Calculated properties

[PBE0-D3(BJ) on r2SCAN+rVV10 geometries] amorphous organosilica (SiCOH) with a quarter of its siloxane linkages replaced by Si-CH2-Si (represented by Si32C16O48H32), reaction Si-O + NH3 → Si-NH2 + H-O of one molecule with one Si-O bond, single typical site: bond length 1.62 Å, Si under attack with 4 O neighbors, departing O with 2 Si neighbors and a bond angle of 144° (remark: not checked against measurements; the glass is a bond-switching model): pre-reaction complex (PRC) formation energy from the free gas molecule and the empty glass host = -0.10 eV
[harmonic transition-state theory on optB88-vdW//rev-vdW-DF2] reaction HfCl* → Hf* + Cl* on Si-terminated HfSi(210) (axes b < c < a) (remark: the same calculation in rev-vdW-DF2 missed its lab check on barriers): log10 of the forward rate constant in s⁻¹ at 200 °C = 0.4, log10 of the forward rate constant in s⁻¹ at 300 °C = 2.5, log10 of the forward rate constant in s⁻¹ at 400 °C = 4.0, log10 of the backward rate constant in site⁻¹ s⁻¹ at 300 °C and unit coverages = 10.4
[r2SCAN+rVV10] amorphous SiO2 surface bearing 4.1 OH groups per nm², reaction O-H* + Si(OH)(OtBu)3 → O-Si(OtBu)3* + H2O (Si(OH)(OtBu)3 = tris(tert-butoxy)(hydroxy)silane), surface cell area 1.45 nm² (remark: one patch of a glass that a learned potential made; the slab has a lower form): dTS(H–O) of the bond formed in the reaction = 1.07 angstrom, dTS(Si–O) of the bond formed in the reaction = 2.09 angstrom, dTS(O–H) of the bond cleaved in the reaction = 1.39 angstrom, dTS(Si–O) of the bond cleaved in the reaction = 1.80 angstrom, lower bound on ν_imag of the transition state = 405 1/cm
[r²SCAN] a-InGaZnO4 at a low density of 5.53 g/cm³, Zn atom (bonded to 4 O; 3.81 Å from the defect) at an O vacancy holding one H (charge -1; as H on metal; the missing O was bonded to 1 In and 2 Ga; nearest metals Ga at 1.6 Å, In at 2.3 Å, Ga at 2.6 Å, Zn at 3.5 Å and Ga at 3.5 Å) (remark: not checked against measurements; a learned potential made the glass; metals trap two of the electrons, and in HSE06 such forms are almost never as stable as charge +1; includes a lasting rearrangement of the glass; without the cell's charged background, about 0.2 eV higher per unit of positive charge; with the core hole its sign may differ): Zn 1s binding energy shift in the initial-state approximation, relative to the Zn mean in the pristine film = 0.53 eV, Zn 1s binding energy shift in the initial-state approximation, relative to the same atom without the defect = 0.60 eV
[BEEF-vdW on rescaled rev-vdW-DF2 geometries] O in place of one N atom 2.1 Å below the TiN(100) surface (remark: the same calculation in rev-vdW-DF2 missed its lab check on pure metals; run without spin, though it may be magnetic; reference state: run without spin, though it may be magnetic): energy of the impurity at this site relative to the same kind of site 4.3 Å deep (negative means more stable here) = 0.39 eV
[ωB97X-D3(BJ)] gaseous SiFI2, name: fluorodiiodosilyl radical: Hirshfeld atomic charge of Si = 0.27 e, Hirshfeld atomic charge of F = -0.19 e, Hirshfeld charge q(I) per atom = -0.04 e, Hirshfeld Nα − Nβ for the Si atom = 0.60, Hirshfeld Nα − Nβ for the F atom = 0.06, per-atom I Hirshfeld spin population = 0.17
[transition-state theory on ωB97M-V//PBE0-D3(BJ)] gas-phase reaction Cd(NEtMe)2 → Cd(NHMe)(NEtMe) + C2H4 (remark: not checked against measurements; a lower saddle may have been missed): log10 of the high-pressure-limit rate constant in s⁻¹ at 200 °C = -14.9, log10 of the high-pressure-limit rate constant in s⁻¹ at 300 °C = -10.0, log10 of the high-pressure-limit rate constant in s⁻¹ at 400 °C = -6.5
[LDA] orthorhombic Pca2_1 Hf0.5Zr0.5O2 with Al and Ce on 12.5% and 6.25% of the cation sites and compensating V_O on 3.12% of the O sites, unstressed, one Hf13Zr13Al4Ce2O62 special quasi-random structure, single-domain, long axis labelled 1, positive 3 along the polarization relative to the fluorite parent phase (remark: not checked against measurements): elastic constant C44 = 68 GPa, elastic constant C55 = 60 GPa, elastic constant C66 = 92 GPa
[HSE] polar orthorhombic HfO2 (Pca2_1), B_O, Wyckoff 4a site, coordinated by 3 Hf and 1 O, mean neighbour distance 2.21 Å: most positive thermodynamically stable charge state = 5 e, lowest stable charge state = -3 e
[HSE06+rVV10 on r2SCAN+rVV10 geometries] one K atom on defect-free freestanding single-layer 1H-MoS2 (remark: the same calculation in r2SCAN+rVV10 missed its lab check): E_ads at the most favorable site, referenced to the isolated atom, positive for binding = 1.91 eV, energy at the penetration transition state, referenced to the free atom = 8.42 eV
[PBE0-D3(BJ)//ωB97X-D3(BJ)] gaseous Y(MeCp)2, name: bis(methylcyclopentadienyl)yttrium (remark: not checked against measurements): first vertical ionization energy = 4.62 eV, IE_ad = 4.58 eV, electron affinity (vertical) = 0.27 eV, adiabatic electron affinity EA_ad = 0.35 eV, VDE (anion) = 0.37 eV
[r2SCAN+rVV10] unsupported (101) nanosheet comprising 8 cationic layers of orthorhombic Pca21-ZrO2, clean slab at +1.5% equibiaxial strain, polar axis along [001] (remark: not checked against measurements; it may have no barrier to the lower form; only metastable): effective co-ordination number of cation layer 1, counting inwards from the face with positive bound polarisation charge = 5.0, effective co-ordination number of cation layer 2, counting inwards from the face with positive bound polarisation charge = 6.5, effective co-ordination number of cation layer 3, counting inwards from the face with positive bound polarisation charge = 6.7, effective co-ordination number of cation layer 4, counting inwards from the face with positive bound polarisation charge = 6.4, effective co-ordination number of cation layer 5, counting inwards from the face with positive bound polarisation charge = 6.4, effective co-ordination number of cation layer 6, counting inwards from the face with positive bound polarisation charge = 6.2
[rev-vdW-DF2] the reaction SiH3SiH2* → SiH3* + SiH2* on Mo(321) (remark: not checked against measurements; an adsorbate has partly split): ΔE_rxn (species adsorbed separately) = -1.20 eV
[r2SCAN+rVV10] one Sn atom on a free-standing graphene membrane with a H-terminated nanopore made by removing one six-membered ring, with 6 rim atoms bearing one H each, as adsorbed (remark: this method missed its lab check): atom–sheet distance, measured from the sheet's mid-plane = 1.90 angstrom
[r2SCAN with HSE06 band edges + a polaron self-interaction correction] alpha-Ga2O3 (R-3c), Na_Ga: ZPL position for electron capture by a center of charge -1 = 2.90 eV, structural relaxation energy after a defect of charge -1 captures an electron = 1.22 eV, avg. phonon energy (e⁻ capture at q = -1) = 64 meV, lower bound on the electron–phonon coupling strength (Huang–Rhys S) for electron capture at defect charge -1 = 19.2, classical NMP barrier (e⁻ capture, initial charge state -1) = 0.57 eV, free-to-bound emission linewidth at 300 K (electron capture in charge state -1) = 0.71 eV
[r2SCAN-D4//ωB97X-D3(BJ)] the gas-phase dissociative electron attachment e⁻ + Mg(vinyl)2 → Mg(vinyl)⁻ + C2H3 (remark: not checked against measurements): 0 K thermochemical threshold energy = 1.91 eV